DFT results

1. Na2Li2NpO5 (space group Cm), Pt substituting for Na (site 1 of 2), 1 in 8: HSE06 total spin moment m_s of the cell 5 Bohr magnetons
2. Al2S3 (dialuminum trisulfide) (space group C2/m), neutral aluminum-on-sulfur antisite (AlS) (site 3 of 3), 60-atom cell: r2SCAN+rVV10 total spin moment m_s of the cell 1 Bohr magnetons, largest atomic spin magnetic moment 0.164 Bohr magnetons
3. ZnTe (zinc telluride), vanadium incorporated on the zinc sublattice, 25% V: mBJ total spin moment m_s of the cell 3 Bohr magnetons, largest atomic spin magnetic moment 2.462 Bohr magnetons
4. Ba3W2O9 (space group R-3c), Ga substituting for W, 1 in 4: PBEsol+SOC total spin moment m_s of the cell 2.997 Bohr magnetons, largest atomic spin magnetic moment 0.494 Bohr magnetons, magnitude of the largest atomic orbital magnetic moment 0.002 Bohr magnetons
5. TiAl3-type Pd3In (space group I4/mmm), V substituting for In, 1 in 8: HSE06 (remark: doubtful) total spin moment m_s of the cell 2.582 Bohr magnetons
6. Na2SrSnCl6 (space group R3), zinc incorporated on the sodium sublattice (ZnNa) (site 1 of 2), 1 in 8: r2SCAN+rVV10 total spin moment m_s of the cell 1 Bohr magnetons, largest atomic spin magnetic moment 0.473 Bohr magnetons
7. Fr2KFeF6 (space group Fm-3m), Ag substituting for K, 1 in 4: MS1 total spin moment m_s of the cell 20 Bohr magnetons, largest atomic spin magnetic moment 4.273 Bohr magnetons
8. low-temperature orthorhombic La2NiO4, scandium incorporated on the lanthanum sublattice (ScLa), 25% Sc: SOGGA (remark: doubtful: the moment doesn't fit the electron count, so bands are partly filled on this k-mesh) total spin moment m_s of the cell 3.5 Bohr magnetons, largest atomic spin magnetic moment 1.394 Bohr magnetons
9. SrTiF5 (space group C2/c), neutral F interstitial, 28-atom cell: AM05 total spin moment m_s of the cell 3 Bohr magnetons, largest atomic spin magnetic moment 0.854 Bohr magnetons
10. LiNiSO4F (space group P-1), neutral sulfur-on-nickel antisite (SNi) (site 1 of 2), 32-atom cell: r2SCAN-L total spin moment m_s of the cell 0.000 Bohr magnetons, largest atomic spin magnetic moment 1.689 Bohr magnetons
11. wolframite-type ScTaO4 (space group P2/c), Cu substituting for Sc, 1 in 4: PBEsol total spin moment m_s of the cell 2 Bohr magnetons, largest atomic spin magnetic moment 0.930 Bohr magnetons
12. β-MgMoO4 (space group C2/m), Ni substituting for Mo (site 2 of 2), 1 in 4: BLYP total spin moment m_s of the cell 4 Bohr magnetons, largest atomic spin magnetic moment 1.191 Bohr magnetons
13. NaBeP (space group P63/mmc), neutral sodium-on-beryllium antisite (NaBe), 54-atom cell: r²SCAN total spin moment m_s of the cell 1 Bohr magnetons, largest atomic spin magnetic moment 0.115 Bohr magnetons
14. CoFCl, neutral chlorine vacancy defect (VCl) in a sheet, 36-atom cell: r²SCAN (remark: doubtful: the cell isn't fully relaxed) total spin moment m_s of the cell 35 Bohr magnetons, largest atomic spin magnetic moment 2.643 Bohr magnetons
15. WCl4 (tungsten(IV) chloride) (space group C2/m), neutral tungsten vacancy defect (VW), 40-atom cell: rVV10 total spin moment m_s of the cell 0.000 Bohr magnetons, largest atomic spin magnetic moment 0.118 Bohr magnetons
16. H2P2ZrO6, fluorine incorporated on the oxygen sublattice (FO) in a sheet, 1 in 18: LDA (remark: doubtful: the moment doesn't fit the electron count, so bands are partly filled on this k-mesh) total spin moment m_s of the cell 0.892 Bohr magnetons, largest atomic spin magnetic moment 0.445 Bohr magnetons